Relaxed structures from a DFT study of these cases:
- C on Si's site with added H near the interface of SiO2 on the polar faces of 4H-SiC
- C on Si's site near the interface of SiO2 on the polar faces of 4H-SiC

They can include metastable forms and reference structures, such as a clean host or a free molecule. Learned potentials proposed many of the starting structures, and made any amorphous part.

A periodic cell (C92H9O63Si119, charge -3), relaxed in r2SCAN:
283
Lattice="11.0972 0 0 -0.4268 11.089 0 -0.8096 0.6209 25.9901" pbc="T T T"
C 4.08 4.649 0.495
C 4.954 1.642 0.637
C 3.196 7.636 0.61
C 1.912 2.409 0.737
C 0.989 5.318 0.749
C 6.186 6.871 0.7
C 8.301 9.04 0.708
C 2.338 10.575 0.744
C 10.87 0.12 0.76
C 7.98 1.051 0.755
C 10.03 3.059 0.794
C 7.053 3.899 0.775
C 9.2 6.075 0.827
C 0.201 8.298 0.799
C 5.329 9.826 0.79
Si 3.653 2.912 1.24
Si 2.778 5.868 1.179
Si 5.757 5.135 1.305
Si 4.902 8.093 1.343
Si 1.918 8.826 1.33
Si 7.059 10.325 1.309
Si 1.481 0.691 1.368
Si 6.608 2.189 1.36
Si 0.624 3.586 1.398
Si 8.754 4.324 1.4
Si 7.878 7.336 1.378
Si 10.011 9.512 1.403
Si 4.052 11.053 1.364
Si 9.658 1.363 1.521
Si -0.216 6.607 1.465
C 2.767 5.85 3.122
C 1.496 0.705 3.221
C 6.609 2.153 3.237
C 3.639 2.913 3.159
C 5.748 5.122 3.196
C 4.898 8.076 3.213
C 1.941 8.797 3.191
C 7.065 10.304 3.218
C 4.055 11.044 3.238
C 0.628 3.625 3.265
C 8.749 4.354 3.268
C -0.222 6.601 3.317
C 7.905 7.331 3.257
C 10.051 9.542 3.276
C 9.615 1.371 3.356
Si 5.329 3.395 3.836
Si 2.351 4.134 3.824
Si 4.463 6.349 3.823
Si 6.197 0.425 3.87
Si 3.201 1.191 3.858
Si 0.229 1.898 3.914
Si 8.316 2.616 3.902
Si 10.457 4.862 3.9
Si 7.457 5.602 3.864
Si 1.512 7.088 3.853
Si 6.603 8.567 3.851
Si 3.625 9.308 3.87
Si 0.711 10.059 3.878
Si 9.6 7.863 3.952
Si 8.768 10.717 3.962
C 0.968 10.135 5.633
C 5.342 3.389 5.74
C 2.35 4.131 5.733
C 7.452 5.581 5.749
C 4.459 6.33 5.728
C 1.502 7.091 5.742
C 6.592 8.536 5.748
C 6.183 0.411 5.755
C 3.243 1.227 5.755
C 0.216 1.896 5.788
C 8.324 2.589 5.776
C 10.439 4.887 5.773
C 3.682 9.28 5.756
C 9.531 7.932 5.869
C 8.745 10.602 5.875
H -0.466 9.712 6.17
Si 1.956 8.833 6.346
Si 1.543 0.673 6.359
Si 9.61 1.319 6.392
Si 6.601 2.127 6.378
Si 3.64 2.915 6.382
Si 0.638 3.637 6.376
Si 8.738 4.343 6.371
Si 5.74 5.108 6.362
Si 2.756 5.852 6.375
Si -0.228 6.649 6.38
Si 7.852 7.314 6.385
Si 4.905 8.048 6.376
Si 6.997 10.251 6.411
Si 4.046 11.024 6.373
C 9.635 9.419 6.54
C 9.889 9.499 8.143
C 8.721 4.348 8.25
C 5.715 5.103 8.25
C -0.228 6.579 8.25
C 1.47 0.664 8.265
C 9.565 1.385 8.259
C 6.573 2.122 8.264
C 3.607 2.889 8.284
C 0.632 3.628 8.257
C 2.747 5.84 8.277
C 7.828 7.309 8.26
C 4.871 8.053 8.276
C 1.892 8.8 8.254
C 6.976 10.269 8.301
C 4.02 11.019 8.279
Si 6.985 3.852 8.846
Si 9.144 6.104 8.834
Si 0.155 8.324 8.83
Si -0.687 11.223 8.834
Si 7.86 0.906 8.914
Si 4.869 1.646 8.933
Si 1.896 2.391 8.906
Si 10.027 3.101 8.851
Si 4.019 4.607 8.917
Si 1.039 5.348 8.906
Si 6.14 6.818 8.903
Si 3.163 7.568 8.905
Si 8.25 9.029 8.905
Si 5.28 9.779 8.923
Si 2.311 10.521 8.894
C 10.031 3.098 10.716
C 6.975 3.848 10.702
C 9.141 6.11 10.688
C 0.164 8.307 10.745
C -0.686 11.249 10.75
C 7.863 0.919 10.831
C 1.893 2.405 10.816
C 4.019 4.609 10.823
C 1.034 5.342 10.819
C 6.145 6.822 10.802
C 3.169 7.567 10.82
C 8.267 9.041 10.799
C 5.286 9.779 10.832
C 2.311 10.523 10.793
C 4.866 1.641 10.86
Si 8.717 4.35 11.135
Si 1.446 0.667 11.384
Si 9.587 1.418 11.436
Si 5.754 5.079 11.405
Si 2.744 5.839 11.448
Si -0.283 6.57 11.384
Si 7.867 7.293 11.399
Si 1.866 8.8 11.395
Si 9.99 9.535 11.377
Si 7 10.274 11.439
Si 6.585 2.167 11.456
Si 3.589 2.895 11.487
Si 0.583 3.612 11.456
Si 4.879 8.053 11.463
Si 3.999 10.995 11.467
C 8.719 4.329 12.866
C 1.459 0.662 13.256
C 5.794 5.069 13.287
C -0.304 6.534 13.289
C 7.883 7.265 13.296
C 1.854 8.784 13.285
C 9.995 9.557 13.259
C 7 10.272 13.338
C 9.572 1.442 13.417
C 6.598 2.168 13.39
C 0.549 3.616 13.41
C 2.761 5.848 13.364
C 4.897 8.045 13.416
C 4.002 10.971 13.402
C 3.56 2.909 13.459
Si 7.614 5.437 13.843
Si 9.579 7.811 13.829
Si 3.141 1.137 13.945
Si 8.341 2.853 13.925
Si 5.325 3.399 13.946
Si 10.189 4.793 13.884
Si 4.531 6.287 13.922
Si 1.394 7.06 13.89
Si 0.596 10.035 13.871
Si 8.713 10.779 13.923
Si 6.152 0.423 13.961
Si 0.207 1.864 13.963
Si 2.229 4.18 14.034
Si 6.644 8.517 13.964
Si 3.533 9.207 14.017
C 8.713 4.397 15.188
H 1.238 7.13 15.341
O 9.53 7.947 15.474
O 0.656 10.197 15.531
O 6.029 0.423 15.589
O 2.94 1.018 15.588
O 0.405 1.644 15.648
O 5.466 3.6 15.601
O 4.741 6.151 15.569
O 6.971 8.565 15.612
O 8.724 10.519 15.567
O 2.019 4.447 15.673
O 3.305 8.939 15.653
Si 8.478 9.004 16.116
Si 1.511 0.536 16.2
H 8.701 4.442 16.274
Si 5.169 4.899 16.511
H 10.359 1.729 17.028
Si 6.192 0.749 17.138
Si 2.399 5.119 17.095
O 2.426 6.738 17.115
Si 3.065 8.234 17.099
O 7.407 1.791 17.34
O 3.88 4.572 17.447
O 6.268 5.264 17.646
O 4.852 1.453 17.744
O 8.746 8.956 17.693
O 4.528 8.172 17.785
O 1.214 11.495 17.812
O 9.997 1.54 17.91
O 6.053 10.415 17.882
O 2.086 9.092 18.073
O 1.493 4.574 18.329
Si 8.594 2.149 18.373
O 8.714 3.768 18.539
Si 5.56 9.063 18.631
O 8.938 6.482 18.71
Si 8.381 7.994 18.929
Si 1.474 10.325 18.925
O 6.768 8.069 19.044
Si 4.539 2.21 19.143
Si 5.866 5.032 19.235
O 2.976 2.59 19.297
O 5.473 3.477 19.423
Si 8.686 5.077 19.492
O 0.061 10.018 19.642
Si 1.87 3.704 19.654
H 4.822 5.932 19.713
O 8.178 1.436 19.769
O 4.834 9.537 19.983
O 7.205 5.231 20.13
O 0.509 3.006 20.195
O 2.5 10.672 20.16
O 4.967 1.154 20.283
O 9.038 8.598 20.264
O 9.781 4.875 20.658
Si 4.053 10.759 20.673
Si 10.093 9.69 20.814
O 2.429 4.649 20.876
Si 8.67 1.162 21.279
Si -0.526 3.61 21.303
O 9.264 10.988 21.31
O 9.515 2.477 21.724
O 1.05 6.693 21.747
O -0.223 9.017 22.059
O 7.344 0.926 22.191
Si 1.659 5.249 22.184
O 4.524 10.668 22.219
O 0.413 4.218 22.494
Si 0.209 7.638 22.767
Si 5.624 11.526 23.075
O 9.979 6.805 23.212
O 2.549 5.51 23.501
O 5.224 1.587 23.809
O 1.182 7.927 24.024
O 8.867 4.468 24.103
O 4.127 3.713 24.21
O 2.639 1.596 24.344
O 9.773 2.043 24.315
O 5.09 6.011 24.296
O 3.966 8.209 24.258
O 6.694 8.267 24.273
O 2.394 10.13 24.31
O 8.716 10.397 24.322
O 6.174 10.661 24.301
O 0.013 11.258 24.324
Si 9.601 5.893 24.497
Si 3.698 5.187 24.621
Si 4.088 2.219 24.758
Si 5.343 7.528 24.833
Si 2.471 8.58 24.77
Si 7.333 9.687 24.856
Si 1.516 11.335 24.906
Si 9.647 11.639 24.902
Si 8.813 3.132 25.069
O 7.458 2.154 25.33
O -0.079 5.708 25.297
O 8.548 6.777 25.359
H 1.021 3.069 25.634
H 6.282 4.505 25.672
H -0.652 8.863 25.696
H 4.499 10.463 25.689

A periodic cell (C92H9O63Si119, charge -1), relaxed in r2SCAN:
283
Lattice="11.0972 0 0 -0.4268 11.089 0 -0.8096 0.6209 25.9901" pbc="T T T"
C 4.046 4.646 0.515
C 3.149 7.638 0.642
C 7.942 1.06 0.722
C 4.916 1.644 0.651
C 0.956 5.318 0.743
C 6.149 6.879 0.718
C 8.259 9.044 0.705
C 10.831 0.126 0.766
C 1.866 2.385 0.78
C 9.998 3.079 0.768
C 7.018 3.906 0.782
C 9.169 6.086 0.825
C 0.16 8.308 0.822
C 5.274 9.826 0.764
C 2.293 10.57 0.768
Si 3.608 2.904 1.247
Si 2.738 5.864 1.185
Si 5.728 5.144 1.308
Si 4.86 8.101 1.344
Si 7.001 10.336 1.256
Si 1.433 0.661 1.408
Si 6.582 2.189 1.355
Si 0.587 3.592 1.392
Si 8.723 4.337 1.396
Si 7.849 7.345 1.377
Si 1.87 8.832 1.368
Si 9.959 9.521 1.404
Si 4.012 11.052 1.369
Si 9.615 1.393 1.481
Si -0.243 6.605 1.461
C 2.742 5.849 3.133
C 6.578 2.166 3.237
C 3.603 2.901 3.171
C 5.722 5.127 3.204
C 4.862 8.085 3.222
C 6.99 10.327 3.15
C 4.008 11.045 3.241
C 1.439 0.656 3.292
C 9.587 1.432 3.294
C 0.603 3.622 3.267
C 8.723 4.381 3.263
C -0.237 6.597 3.314
C 7.882 7.349 3.265
C 1.876 8.817 3.257
C 9.957 9.561 3.282
Si 5.296 3.398 3.847
Si 2.326 4.13 3.826
Si 4.441 6.353 3.829
Si 6.582 8.601 3.839
Si 6.147 0.442 3.867
Si 3.153 1.174 3.867
Si 0.181 1.901 3.924
Si 8.284 2.654 3.897
Si 10.432 4.861 3.901
Si 7.439 5.624 3.865
Si 1.49 7.076 3.868
Si 3.586 9.317 3.875
Si 0.556 10.011 3.946
Si 8.652 10.821 3.9
Si 9.593 7.865 3.955
C 8.451 11.011 5.648
C 5.291 3.4 5.746
C 2.332 4.12 5.737
C 4.457 6.351 5.732
C 6.586 8.601 5.735
C 6.073 0.45 5.755
C 3.113 1.151 5.765
C 0.161 1.895 5.794
C 8.259 2.722 5.772
C 10.441 4.854 5.777
C 7.461 5.666 5.752
C 1.514 7.051 5.76
C 3.6 9.302 5.766
C 9.705 7.9 5.876
C 0.534 9.905 5.879
H 9.535 9.988 6.17
Si 1.404 0.62 6.411
Si 9.507 1.433 6.351
Si 6.565 2.154 6.365
Si 3.588 2.879 6.383
Si 0.626 3.617 6.378
Si 8.717 4.408 6.375
Si 5.741 5.134 6.359
Si 2.774 5.83 6.385
Si -0.189 6.568 6.393
Si 7.91 7.406 6.371
Si 4.893 8.078 6.368
Si 1.918 8.769 6.41
Si 6.968 10.343 6.36
Si 3.985 11.033 6.392
C 10.288 9.268 6.539
C 10.096 9.452 8.147
C 9.574 1.384 8.238
C 5.738 5.111 8.245
C 7.876 7.33 8.24
C 1.481 0.655 8.293
C 6.58 2.127 8.256
C 3.614 2.875 8.286
C 0.65 3.612 8.26
C 8.738 4.36 8.257
C 2.774 5.826 8.287
C -0.185 6.551 8.267
C 4.901 8.058 8.267
C 1.937 8.77 8.298
C 7.018 10.282 8.268
C 4.031 11.013 8.292
Si 10.043 3.091 8.841
Si 7.002 3.854 8.834
Si 9.18 6.11 8.828
Si 8.338 9.049 8.832
Si -0.665 11.223 8.836
Si 7.878 0.912 8.895
Si 4.887 1.643 8.932
Si 1.91 2.383 8.918
Si 4.046 4.596 8.915
Si 1.069 5.323 8.917
Si 6.181 6.831 8.883
Si 3.211 7.55 8.922
Si 0.23 8.268 8.903
Si 5.322 9.78 8.911
Si 2.336 10.505 8.915
C 10.061 3.082 10.708
C 6.995 3.841 10.69
C 9.176 6.11 10.68
C 7.883 0.916 10.815
C 1.915 2.393 10.83
C 4.051 4.596 10.828
C 1.067 5.325 10.83
C 6.18 6.823 10.786
C 3.209 7.552 10.832
C 0.212 8.277 10.799
C 8.324 9.044 10.758
C 5.321 9.774 10.823
C 2.336 10.509 10.807
C -0.664 11.244 10.759
C 4.888 1.64 10.868
Si 8.744 4.344 11.1
Si 1.473 0.656 11.393
Si 9.597 1.406 11.427
Si 6.615 2.154 11.444
Si 5.784 5.085 11.39
Si -0.243 6.547 11.401
Si 7.9 7.299 11.372
Si 1.91 8.784 11.423
Si 10.029 9.527 11.384
Si 7.038 10.27 11.419
Si 3.609 2.887 11.496
Si 0.613 3.605 11.456
Si 2.778 5.829 11.461
Si 4.916 8.051 11.463
Si 4.032 10.986 11.474
C 8.751 4.329 12.827
C 1.48 0.663 13.26
C 5.826 5.071 13.277
C -0.274 6.521 13.309
C 7.913 7.267 13.28
C 1.89 8.784 13.302
C 10.027 9.547 13.262
C 7.034 10.268 13.319
C 9.595 1.439 13.421
C 6.629 2.166 13.384
C 0.574 3.612 13.417
C 2.794 5.846 13.372
C 4.93 8.045 13.413
C 4.029 10.969 13.403
C 3.591 2.908 13.466
Si 7.648 5.43 13.797
Si 9.607 7.806 13.848
Si 8.366 2.866 13.877
Si 10.206 4.781 13.857
Si 4.564 6.289 13.929
Si 1.431 7.06 13.905
Si 0.626 10.032 13.885
Si 8.74 10.767 13.922
Si 6.18 0.416 13.959
Si 3.169 1.134 13.957
Si 0.231 1.86 13.989
Si 5.357 3.401 13.963
Si 2.256 4.181 14.048
Si 6.674 8.519 13.961
Si 3.567 9.206 14.036
C 8.729 4.395 15.152
H 1.271 7.135 15.352
O 9.547 7.942 15.483
O 0.677 10.199 15.537
O 6.069 0.422 15.581
O 2.962 1.015 15.593
O 5.517 3.611 15.601
O 4.798 6.154 15.564
O 6.997 8.56 15.6
O 8.744 10.516 15.561
O 0.43 1.645 15.657
O 2.004 4.464 15.672
O 3.337 8.935 15.661
Si 8.496 9.006 16.128
Si 1.536 0.534 16.219
H 8.707 4.435 16.238
Si 5.194 4.901 16.524
Si 6.22 0.744 17.141
H 10.393 1.728 17.088
Si 2.409 5.119 17.105
O 2.452 6.736 17.108
Si 3.084 8.236 17.116
O 7.444 1.782 17.318
O 3.891 4.556 17.421
O 4.881 1.453 17.741
O 6.285 5.271 17.655
O 8.762 8.959 17.699
O 4.544 8.171 17.797
O 1.232 11.497 17.824
O 6.075 10.405 17.872
O 10.011 1.52 17.954
O 2.091 9.093 18.071
O 1.509 4.574 18.337
Si 8.603 2.149 18.384
O 8.729 3.771 18.516
Si 5.582 9.062 18.64
O 8.957 6.48 18.696
Si 8.399 7.987 18.934
Si 1.483 10.32 18.939
O 6.786 8.063 19.044
Si 4.561 2.209 19.144
Si 5.89 5.03 19.25
O 3 2.6 19.296
O 5.5 3.474 19.414
Si 8.709 5.074 19.48
O 0.066 10.023 19.65
Si 1.887 3.702 19.666
H 4.838 5.924 19.723
O 8.153 1.454 19.777
O 4.859 9.543 19.99
O 7.234 5.228 20.133
O 0.532 2.993 20.204
O 2.512 10.663 20.165
O 4.979 1.152 20.284
O 9.056 8.587 20.27
O 9.808 4.868 20.639
Si 4.064 10.758 20.675
Si 10.092 9.697 20.817
O 2.431 4.658 20.888
Si 8.659 1.169 21.281
Si -0.515 3.602 21.299
O 9.243 10.987 21.303
O 9.519 2.476 21.724
O 1.041 6.703 21.76
O -0.229 9.035 22.074
O 7.338 0.941 22.209
Si 1.647 5.256 22.187
O 4.518 10.668 22.226
O 0.408 4.22 22.5
Si 0.189 7.647 22.769
Si 5.612 11.534 23.078
O 9.955 6.814 23.209
O 2.525 5.52 23.517
O 5.193 1.579 23.823
O 8.828 4.484 24.085
O 1.138 7.925 24.052
O 4.099 3.713 24.231
O 9.744 2.047 24.319
O 5.065 6.009 24.323
O 3.921 8.199 24.29
O 6.659 8.264 24.284
O 2.361 10.129 24.341
O 8.695 10.392 24.333
O 6.154 10.671 24.313
O -0.018 11.259 24.333
O 2.605 1.595 24.375
Si 9.576 5.9 24.485
Si 3.669 5.188 24.627
Si 4.059 2.216 24.762
Si 5.309 7.53 24.843
Si 2.425 8.577 24.788
Si 7.307 9.684 24.849
Si 1.477 11.333 24.919
Si 9.616 11.642 24.899
Si 8.78 3.148 25.04
O 7.417 2.179 25.309
O -0.107 5.697 25.296
O 8.53 6.784 25.362
H 0.971 2.998 25.675
H 6.24 4.514 25.678
H -0.671 8.883 25.717
H 4.407 10.45 25.664

A periodic cell (C92H9O63Si119, charge -1), relaxed in r2SCAN:
283
Lattice="11.0972 0 0 -0.4268 11.089 0 -0.8096 0.6209 25.9901" pbc="T T T"
C 4.06 4.637 0.515
C 4.932 1.632 0.649
C 3.167 7.629 0.645
C 7.959 1.038 0.732
C 6.161 6.864 0.715
C 8.272 9.023 0.692
C 10.852 0.11 0.76
C 1.885 2.385 0.758
C 10.013 3.052 0.784
C 7.033 3.89 0.784
C 0.969 5.297 0.75
C 9.182 6.067 0.83
C 0.192 8.278 0.786
C 5.315 9.815 0.799
C 2.323 10.554 0.756
Si 3.622 2.897 1.242
Si 2.75 5.856 1.189
Si 5.74 5.13 1.306
Si 9.986 9.481 1.35
Si 7.048 10.319 1.304
Si 1.47 0.659 1.379
Si 6.598 2.171 1.352
Si 0.603 3.57 1.409
Si 8.738 4.315 1.401
Si 7.859 7.326 1.372
Si 4.877 8.088 1.35
Si 1.885 8.824 1.376
Si 4.038 11.037 1.37
Si 9.624 1.363 1.496
Si -0.227 6.589 1.456
C 2.746 5.844 3.138
C 1.517 0.678 3.234
C 6.587 2.151 3.237
C 3.623 2.903 3.168
C 5.729 5.114 3.205
C 4.875 8.077 3.232
C 9.988 9.463 3.187
C 7.078 10.315 3.222
C 4.052 11.033 3.248
C 9.561 1.417 3.31
C 0.609 3.586 3.283
C 8.731 4.361 3.271
C -0.229 6.571 3.314
C 7.876 7.323 3.259
C 1.873 8.829 3.263
Si 3.196 1.173 3.846
Si 5.308 3.386 3.841
Si 2.326 4.117 3.822
Si 4.445 6.344 3.826
Si 6.597 8.588 3.844
Si 6.2 0.414 3.859
Si 0.19 1.807 3.942
Si 8.291 2.633 3.882
Si 10.449 4.836 3.895
Si 7.442 5.601 3.858
Si 1.492 7.091 3.858
Si 9.589 7.833 3.911
Si 3.579 9.31 3.866
Si 0.491 10.101 3.944
Si 8.868 10.751 3.955
H 10.874 0.124 4.518
C 5.318 3.376 5.747
C 2.345 4.122 5.739
C 4.454 6.34 5.734
C 6.574 8.56 5.747
C 6.206 0.4 5.759
C 3.176 1.146 5.76
C 0.206 1.919 5.82
C 8.308 2.604 5.771
C 10.435 4.883 5.777
C 7.467 5.611 5.752
C 1.497 7.064 5.758
C 9.629 7.995 5.84
C 3.57 9.307 5.767
C 0.45 9.953 5.88
C 8.853 10.61 5.875
Si 1.446 0.639 6.414
Si 9.605 1.35 6.394
Si 6.596 2.127 6.373
Si 3.606 2.879 6.381
Si 0.637 3.646 6.383
Si 8.736 4.351 6.37
Si 5.74 5.117 6.358
Si 2.763 5.838 6.38
Si -0.221 6.63 6.375
Si 7.888 7.369 6.366
Si 4.866 8.069 6.369
Si 1.855 8.791 6.405
C 10.011 9.531 6.421
Si 7.062 10.247 6.406
Si 4.048 11.016 6.385
C 10.011 9.53 8.09
C 5.73 5.111 8.247
C 7.861 7.33 8.241
C 1.484 0.672 8.301
C 9.576 1.393 8.266
C 6.583 2.125 8.263
C 3.614 2.882 8.287
C 0.646 3.635 8.267
C 8.732 4.354 8.253
C 2.762 5.839 8.285
C -0.211 6.581 8.251
C 4.883 8.062 8.27
C 1.914 8.79 8.294
C 7.009 10.276 8.297
C 4.038 11.018 8.289
Si 10.042 3.106 8.85
Si 6.994 3.856 8.837
Si 9.163 6.113 8.821
Si 7.875 0.915 8.912
Si 4.884 1.649 8.935
Si 1.909 2.402 8.922
Si 4.035 4.606 8.914
Si 1.055 5.349 8.911
Si 6.164 6.832 8.884
Si 3.189 7.562 8.919
Si 0.187 8.312 8.853
Si 8.313 9.05 8.855
Si 5.309 9.781 8.921
Si 2.334 10.52 8.912
Si -0.666 11.248 8.857
C 10.053 3.094 10.715
C 6.985 3.848 10.693
C 9.161 6.116 10.674
C 7.877 0.923 10.826
C 1.907 2.41 10.834
C 4.038 4.609 10.829
C 1.052 5.346 10.825
C 6.166 6.831 10.788
C 3.192 7.565 10.829
C 0.182 8.307 10.765
C 8.311 9.048 10.771
C 5.31 9.781 10.83
C 2.331 10.524 10.804
C -0.67 11.258 10.771
C 4.88 1.649 10.872
Si 8.733 4.353 11.103
Si 1.469 0.671 11.397
Si 9.589 1.419 11.437
Si 5.772 5.093 11.392
Si -0.26 6.568 11.386
Si 7.886 7.303 11.377
Si 1.891 8.8 11.407
Si 10.014 9.543 11.389
Si 7.026 10.277 11.428
Si 6.606 2.163 11.451
Si 3.601 2.9 11.5
Si 0.604 3.623 11.457
Si 2.764 5.843 11.458
Si 4.901 8.059 11.465
Si 4.023 10.996 11.479
C 8.738 4.34 12.829
C 1.472 0.676 13.262
C 5.815 5.08 13.278
C -0.286 6.538 13.296
C 7.901 7.275 13.282
C 1.873 8.795 13.29
C 10.015 9.559 13.264
C 7.023 10.277 13.325
C 9.586 1.45 13.427
C 6.62 2.175 13.389
C 0.565 3.627 13.417
C 2.782 5.858 13.37
C 4.918 8.054 13.413
C 4.019 10.979 13.405
C 3.582 2.919 13.469
Si 7.636 5.441 13.801
Si 9.595 7.817 13.847
Si 8.357 2.879 13.883
Si 10.196 4.796 13.853
Si 4.553 6.298 13.93
Si 1.418 7.073 13.898
Si 0.615 10.044 13.884
Si 8.729 10.777 13.928
Si 6.17 0.425 13.964
Si 3.16 1.145 13.961
Si 0.224 1.873 13.992
Si 5.348 3.411 13.968
Si 2.246 4.194 14.049
Si 6.662 8.527 13.964
Si 3.553 9.215 14.031
C 8.722 4.411 15.154
H 1.255 7.148 15.345
O 9.538 7.949 15.482
O 0.667 10.21 15.535
O 6.063 0.429 15.584
O 2.953 1.024 15.596
O 5.51 3.622 15.604
O 4.788 6.163 15.564
O 6.987 8.566 15.602
O 8.734 10.522 15.565
O 0.425 1.658 15.658
O 1.994 4.475 15.672
O 3.318 8.942 15.653
Si 8.486 9.011 16.132
Si 1.526 0.543 16.223
H 8.703 4.452 16.24
Si 5.185 4.913 16.527
Si 6.215 0.752 17.144
H 10.389 1.748 17.086
Si 2.398 5.13 17.106
O 2.44 6.747 17.103
Si 3.075 8.245 17.112
O 7.441 1.789 17.319
O 3.881 4.568 17.421
O 4.876 1.464 17.736
O 6.276 5.282 17.658
O 8.754 8.961 17.702
O 4.539 8.18 17.784
O 1.219 11.502 17.826
O 10.009 1.53 17.949
O 6.07 10.412 17.874
O 2.087 9.103 18.069
O 1.5 4.582 18.337
Si 8.601 2.154 18.387
O 8.722 3.777 18.52
Si 5.572 9.068 18.638
O 8.948 6.484 18.701
Si 8.389 7.992 18.939
Si 1.473 10.325 18.941
O 6.776 8.069 19.043
Si 4.553 2.216 19.141
O 2.991 2.604 19.287
Si 5.883 5.038 19.253
O 5.49 3.482 19.412
Si 8.703 5.079 19.487
Si 1.881 3.707 19.664
H 4.832 5.933 19.727
O 0.06 10.017 19.651
O 8.156 1.451 19.776
O 4.841 9.545 19.983
O 7.227 5.233 20.137
O 0.525 3 20.2
O 2.502 10.674 20.165
O 4.974 1.156 20.276
O 9.043 8.593 20.274
O 9.803 4.873 20.645
Si 4.055 10.764 20.673
Si 10.089 9.694 20.824
O 2.432 4.658 20.886
Si 8.661 1.168 21.282
Si -0.518 3.606 21.302
O 9.25 10.99 21.307
O 9.515 2.48 21.722
O 1.044 6.7 21.761
O -0.233 9.024 22.076
O 7.339 0.936 22.203
Si 1.652 5.254 22.189
O 4.513 10.675 22.221
O 0.411 4.219 22.5
Si 0.193 7.639 22.775
Si 5.614 11.53 23.074
O 9.963 6.801 23.217
O 2.534 5.518 23.515
O 5.211 1.582 23.823
O 8.842 4.463 24.099
O 1.148 7.918 24.053
O 4.094 3.703 24.228
O 9.765 2.035 24.312
O 5.079 5.991 24.321
O 3.932 8.177 24.285
O 6.669 8.249 24.276
O 2.385 10.112 24.33
O 8.697 10.387 24.327
O 6.151 10.651 24.297
O -0.002 11.236 24.33
O 2.621 1.577 24.366
Si 9.586 5.883 24.493
Si 3.677 5.18 24.626
Si 4.068 2.206 24.761
Si 5.321 7.513 24.839
Si 2.441 8.564 24.79
Si 7.308 9.674 24.84
Si 1.498 11.313 24.912
Si 9.632 11.63 24.893
Si 8.801 3.124 25.052
O 7.443 2.143 25.317
O -0.096 5.686 25.303
O 8.532 6.76 25.366
H 0.989 3.033 25.654
H 6.257 4.501 25.68
H -0.603 8.827 25.683
H 4.485 10.447 25.696
